Computed values

VPd₅Au₂ (100) (I4/mmm), 7.9-Å-thick slab by PBEsol -> net moment 0.07 μB/atom
LaFe₂PN (Cmcm) by PBEsol -> bulk modulus 192 GPa
Nb₂AlC MAX phase, Sb replacing Nb (Sb_Nb), 1 in every 16 substituted by r2SCAN+rVV10 -> substitution energy 4.92 eV
Pd3CuGa2 (P4/mmm), Au substituting for Cu, 1 in 4 by SevenNet-0 (machine-learned potential) -> substitution energy 0.05 eV
ordered InP₀.₅As₀.₃₇₅Sb₀.₁₂₅ (P3m1), neutral P vacancy (V_P) (site 3 of 4), 48 atoms/cell by PBEsol (remark: doubtful) -> net spin moment of the cell 0.242 μB, largest spin moment on one atom 0.037 μB
La₃GaO (C2/m) by SOGGA -> density of states within about 0.2 eV of the Fermi level 0.918 states/eV per atom
Au₄Ag₃In₂ (001) (C2/m), 8.4-Å-thick slab by PBEsol+D3 -> density of states within about 0.2 eV of the Fermi level 0.366 states/eV per atom
ScHfP₂ (110) (I4₁/amd), 9.2-Å-thick slab by r2SCAN -> mean distance to the nearest neighbour 2.555 Å, distance between the film's outermost nuclei 7.641 Å, shortest distance between two atoms 2.444 Å
MgZr₆Bi₂ (10-10) (P-62m), 20.2-Å-thick slab by r2SCAN -> density of states within about 0.2 eV of the Fermi level 0.830 states/eV per atom
CsRb2IrO4 (I-4m2), neutral O vacancy, 32-atom cell by r2SCAN -> largest spin moment on one atom 1.037 μB
AuAg₄Sn, (010)-oriented slab, slab thickness of about 9 Å, indexed in the ordered cell, Sn atoms nearest the surface replaced with In by PBEsol -> mean distance to the nearest neighbour 2.778 Å, height between the outermost atoms 7.743 Å, distance from a replaced site to the nearest atom of the rest of the film 2.848 Å
TiSn₃S₃Se₅ (Pm), nanosheet, 1-layer slab by HSEsol+SOC (remark: doubtful) -> electron affinity 5.81 eV
Cs₄MgP₂ (R-3m) by evGW0@r2SCAN -> calculated band gap 1.58 eV
In₈P₂SnAs₅ (P2), intermediate defect pair by mBEEF (remark: doubtful: it includes the strain energy of another functional's geometry) -> interaction energy of the pair (negative for attraction) -0.114 eV
A15 triniobium aluminide by r2SCAN+rVV10 -> density of states within about 0.4 eV of the Fermi level 1.181 states/eV per atom
ScAgCuIn (F-43m), (110) surface, 13.8 Å film by r2SCAN -> mean distance to the nearest neighbour 2.808 Å, distance between the film's outermost nuclei 11.81 Å, shortest distance between two atoms 2.730 Å